DFT results

Q: What does DFT (PBE) give for Sn₃CGe₂ (I4̄m2, #119) ((001) plane strained biaxially by +0.75%)?
A: The density of states within about 0.2 eV of the Fermi level is 0.180 states/eV per atom, the energy relative to the unstrained cell is 0.780 meV/atom and the mean in-plane stress, positive in tension is 0.710 GPa.

Q: What does DFT (PBE) give for FeCoB2 (P21/m)?
A: The density of states within about 0.2 eV of the Fermi level is 0.647 states/eV per atom, the spin polarisation near the Fermi level is -67.45 % and the largest spin moment on one atom is 1.024 μB.

Q: What does DFT (PBE) give for B20 MnSi (P2₁3, #198) (under uniaxial strain of -0.8% in the [111] direction)?
A: The density of states within about 0.2 eV of the Fermi level is 0.663 states/eV per atom, the spin polarisation near the Fermi level is -34.15 % and the largest spin moment on one atom is 0.906 μB.
Measurements on unstrained MnSi (B20, P213) find an ordered moment of 0.4 μB (for Mn, approximate, low-temperature helical phase).

Q: What does DFT (PBE) give for the vanadium ruthenium oxide VRuO₄ (Cmmm, #65) (in the NbRuO₄ lattice)?
A: The density of states within about 0.2 eV of the Fermi level is 0.962 states/eV per atom and the largest spin moment on one atom is 0.002 μB.

Q: What does RPBE give for the potassium titanium tantalum oxide KTi₂TaO₆ (P4mm, #99) (in the KSc₂TaO₆ lattice)?
A: The density of states within about 0.2 eV of the Fermi level is 0.195 states/eV per atom, the spin polarisation near the Fermi level is 63.31 % and the largest spin moment on one atom is 1.042 μB.

Q: What does r²SCAN+rVV10 give for the Ti-Mo compound TiMo (Cmmm, #65)?
A: The density of states within about 0.2 eV of the Fermi level is 1.122 states/eV per atom and the mean Fermi velocity is 4.599 10⁵ m/s.

Task: estimate the DFT (PBEsol) result for the Fe-Ru compound FeRu (P4/mmm, #123) (uniaxial ε_[100] = +1%, ε⊥ = 0) (remark: doubtful).
Answer: density of states within about 0.2 eV of the Fermi level 1.362 states/eV per atom, mean Fermi velocity 4.394 10⁵ m/s, energy relative to the unstrained cell 2.079 meV/atom and uniaxial stress, positive in tension 5.934 GPa

Q: What does rVV10 give for Cu4As2Se (P-6m2)?
A: The density of states within about 0.2 eV of the Fermi level is 0.594 states/eV per atom.

Q: What does DFT (PBE) give for Ti5Se4 (I4/m) (-1.5% biaxial strain in the (001) plane)?
A: The density of states within about 0.2 eV of the Fermi level is 0.709 states/eV per atom, the energy relative to the unstrained cell is 4.440 meV/atom and the mean in-plane stress, positive in tension is -2.757 GPa.

Q: What does r2SCAN meta-GGA give for the barium hafnium hydride BaHfH₆ (R3̄m, #166) (pressure: 6 GPa)?
A: The density of states within about 0.2 eV of the Fermi level is 0.067 states/eV per atom.

Task: estimate the DFT-LDA result for SrNbSbS6 (P312) (-3% uniaxial strain along [0001]) (remark: doubtful).
Answer: density of states within about 0.2 eV of the Fermi level 0.137 states/eV per atom

Task: estimate the r2SCAN meta-GGA result for Mg5LaY4 (P4/mmm) (-1.5% uniaxial strain along [100]).
Answer: density of states within about 0.2 eV of the Fermi level 1.135 states/eV per atom

Q: What does r2SCAN meta-GGA give for the tantalum niobium carbide Ta₃Nb₂C₅ (C2/m, #12) (under uniaxial strain of +2% in the [010] direction)?
A: The density of states within about 0.2 eV of the Fermi level is 0.321 states/eV per atom, the energy relative to the unstrained cell is 6.970 meV/atom and the uniaxial stress, positive in tension is 9.799 GPa.

Task: estimate the DFT (PBE) result for rock-salt NbC (Fm-3m).
Answer: density of states within about 0.2 eV of the Fermi level 0.370 states/eV per atom and mean Fermi velocity 8.027 10⁵ m/s

Q: What does rSCAN give for delta-WN?
A: The density of states within about 0.2 eV of the Fermi level is 0.503 states/eV per atom and the mean Fermi velocity is 7.213 10⁵ m/s.

Task: estimate the vdW-DF-cx result for the molybdenum vanadium carbide MoVC₂ (Pmma, #51) ((010) plane strained biaxially by +0.5%).
Answer: density of states within about 0.2 eV of the Fermi level 0.613 states/eV per atom